Simulation summary

1. gas-phase dissociation PdH(acac)⁻ → Pd(acac)⁻ + H, acac: acetylacetonato: ωB97M-V//ωB97X-D3(BJ) (remark: not checked against measurements) reaction energy for dissociation at 0 K 3.04 eV
2. the gas-phase dissociation SiH3(StBu)⁻ → SiH2(StBu)⁻ + H: ωB97M-V//ωB97X-D3(BJ) (remark: not checked against measurements; the ion is at best metastable) reaction energy for dissociation at 0 K 1.42 eV
3. fragmentation of gaseous TaCl4(O2CH)⁺ to TaCl3(O2CH)⁺ and a neutral Cl atom: ωB97M-V//ωB97X-D3(BJ) (remark: not checked against measurements) reaction energy for dissociation at 0 K 0.63 eV
4. breakup of the free negative ion SnOCl2⁻ into SnOCl⁻ and Cl fragments: ωB97M-V//ωB97X-D3(BJ) (remark: not checked against measurements) reaction energy for dissociation at 0 K 2.63 eV
5. gas-phase fragmentation of the W(CO)2(N2)⁻ anion to W(CO)2⁻ and neutral N2: ωB97M-V//ωB97X-D3(BJ) (remark: not checked against measurements; spin-contaminated) reaction energy for dissociation at 0 K 1.19 eV
6. fragmentation of gas-phase Ga(SiCl3)Cl2⁺ to SiCl3⁺ and neutral GaCl2: ωB97M-V//ωB97X-D3(BJ) (remark: not checked against measurements) reaction energy for dissociation at 0 K 0.84 eV
7. gas-phase dissociation AlMe3(C2H4)⁺ → AlMe3 + C2H4⁺: ωB97M-V//ωB97X-D3(BJ) (remark: not checked against measurements) reaction energy for dissociation at 0 K 2.20 eV
8. breakup of the free negative ion V(O)H3⁻ into VH3⁻ and O fragments: ωB97M-V//ωB97X-D3(BJ) (remark: not checked against measurements; unsure, as CCSD(T) disagrees) reaction energy for dissociation at 0 K 6.72 eV
9. reaction SiFBr2I⁺(g) → SiBr2I(g) + F⁺(g): ωB97M-V//ωB97X-D3(BJ) (remark: not checked against measurements) reaction energy for dissociation at 0 K 13.90 eV
10. the gas-phase dissociation MoOCl(NEtMe)⁻ → MoCl(NEtMe) + O⁻: ωB97M-V//ωB97X-D3(BJ) (remark: not checked against measurements) reaction energy for dissociation at 0 K 6.39 eV
11. gas-phase elimination of an atomic hydrogen anion from CuHCl⁻ to leave CuCl: ωB97M-V//ωB97X-D3(BJ) (remark: not checked against measurements; the double hybrid and the other functionals disagree) reaction energy for dissociation at 0 K 4.13 eV
12. gas-phase fragmentation of CO⁺ to O⁺ and neutral C: ωB97M-V//ωB97X-D3(BJ) (remark: not checked against measurements; unsure, as CCSD(T) disagrees) reaction energy for dissociation at 0 K 10.70 eV
13. the gas-phase dissociation TiH2Cl2⁺ (rearranged) → TiH2Cl⁺ (rearranged) + Cl: ωB97M-V//ωB97X-D3(BJ) (remark: not checked against measurements; unsure, as CCSD(T) disagrees) reaction energy for dissociation at 0 K 3.79 eV
14. the gas-phase dissociation Co(OAc)⁻ (rearranged) → Co + OAc⁻: ωB97M-V//ωB97X-D3(BJ) (remark: not checked against measurements) reaction energy for dissociation at 0 K 1.95 eV
15. breakup of the free negative ion RuHCl3⁻ into RuHCl2⁻ and Cl fragments: ωB97M-V//ωB97X-D3(BJ) (remark: not checked against measurements; a ground state's spin is unsure) reaction energy for dissociation at 0 K 3.20 eV
16. the gas-phase dissociation GaMe(NiPr2)⁻ → Ga(NiPr2) + CH3⁻: ωB97M-V//ωB97X-D3(BJ) (remark: not checked against measurements) reaction energy for dissociation at 0 K 2.24 eV
17. the gas-phase dissociation CH2=CHCN⁺ → CHCHCN + H⁺, parent molecule: acrylonitrile: ωB97M-V//ωB97X-D3(BJ) (remark: not checked against measurements) reaction energy for dissociation at 0 K 7.68 eV
18. the gas-phase dissociation WCl2Br2⁻ → WCl2Br⁻ + Br: ωB97M-V//ωB97X-D3(BJ) (remark: not checked against measurements) reaction energy for dissociation at 0 K 3.56 eV
19. gas-phase dissociation GaMeBr⁺ → GaBr + CH3⁺: ωB97M-V//ωB97X-D3(BJ) (remark: not checked against measurements) reaction energy for dissociation at 0 K 3.72 eV
20. gas-phase dissociation RhCp(C2H4)2⁺ → Rh(C2H4)2⁺ + Cp: ωB97M-V//ωB97X-D3(BJ) (remark: not checked against measurements; a ground state's spin is unsure) reaction energy for dissociation at 0 K 3.52 eV
21. gas-phase dissociation SiMe3(NHtBu)⁺ → SiMe3 + NHtBu⁺ (rearranged): ωB97M-V//ωB97X-D3(BJ) (remark: not checked against measurements) reaction energy for dissociation at 0 K 1.51 eV
22. gas-phase dissociation CuCp(CNMe)⁺ → CuCp + CNMe⁺, CNMe: methyl isocyanide: ωB97M-V//ωB97X-D3(BJ) (remark: not checked against measurements) reaction energy for dissociation at 0 K 6.52 eV
23. breakup of the free negative ion TiCl3(NC4H8)⁻ into TiCl2(NC4H8)⁻ and Cl fragments, ligand: pyrrolidino: ωB97M-V//ωB97X-D3(BJ) (remark: not checked against measurements) reaction energy for dissociation at 0 K 4.99 eV
24. gas-phase dissociation AlHMeCl⁺ → AlHCl + CH3⁺: ωB97M-V//ωB97X-D3(BJ) (remark: not checked against measurements) reaction energy for dissociation at 0 K 3.50 eV